{"compound": "ordered Sb2Te1.75S1.25", "system": "nanosheet", "method": "PET-OMAD-S (machine-learned potential)", "energy of mixing from Sb2Te3 and Sb2S3 as such sheets [meV/atom]": 33.09}